| crystal | space group | case | method | remark | work function [eV] |
|---|---|---|---|---|---|
| B2 ScZn | Pm-3m | (110) surface, 9.3 Å film | r2SCAN+D3(BJ)-ATM | - | 3.86 |
| hexagonal V4AuSiC2(11-20) surface | P-6m2, hexagonal | 4.4 Å film | HSE06 | - | 4.05 |
| WNiSi | Pnma | (001) surface, 13.9 Å film | HISS | - | 4.55 |
| orthorhombic Ca2LaIr(1 1 0) surface | Pnma, orthorhombic | 8.9 Å film | HSE12s | - | 2.78 |
| TiV3 | Cmcm | (110) surface, 9.9 Å film | rVV10 | - | 3.74 |
| FeIrB | - | (100) slab, about 8 Å thick (on the ordered crystal's own axes), with Ru for the outermost Fe | HSE06 | - | 4.93 |
| tetragonal SrRuIrSi2(1 0 0) surface | I-4m2, tetragonal | 12.5 Å film | r2SCAN+SOC | - | 3.96 |
| PtPd8Sn2 | - | (001) slab, about 12 Å thick (on the ordered crystal's own axes), with Ni for the outermost Pd | HSE06 | doubtful | 4.20 |
| SrRuGa | - | (101) slab, about 8 Å thick (on the ordered crystal's own axes), with Ge for the outermost Ga | MS-PBEl | - | 3.55 |
| tetragonal ZrWCoSi2(1 0 0) surface | I-4m2, tetragonal | 7.5 Å film | BEEF-vdW | - | 4.77 |
| trigonal MgScCu2Ga2(11-20) surface | P-3m1, trigonal | 6.4 Å film | vdW-DF3-opt1 | - | 4.47 |
| tetragonal Y3CuZn2(1 1 0) surface | P4/mmm, tetragonal | 9.8 Å film | PBEsol | - | 3.42 |
| monoclinic AuZn5(0 1 0) surface | P2_1/m, monoclinic | 8.0 Å film | r2SCAN | - | 3.88 |
| hexagonal HfCoAl(10-10) surface | P-62m, hexagonal | 17.7 Å film | HSE06 | - | 4.05 |
| tetragonal ordered TiIn0.5Al0.5(1 1 0) surface | P4/mmm, tetragonal | 8.1 Å film | v2-sregTM | - | 4.13 |
| tetragonal ordered AlP0.2Sb0.8(1 0 0) surface | I-4, tetragonal | 4.7 Å film | PBEsol | - | 4.23 |